First-principles data

Q: What does r2SCAN+rVV10 give for HfGe2F8 (space group C2/m)?
A: The nearest-neighbour Ge–F distance is 1.83 Å and the nearest-neighbour Hf–F distance is 2.00 Å.

Task: estimate the r2SCAN+rVV10 result for hexagonal Cs3Rb3Te2Se4 (space group P-62m, #189).
Answer: nearest-neighbour Se–Se distance 2.41 Å, nearest-neighbour Te–Te distance 2.79 Å, nearest-neighbour Rb–Se distance 3.45 Å and nearest-neighbour Cs–Se distance 3.69 Å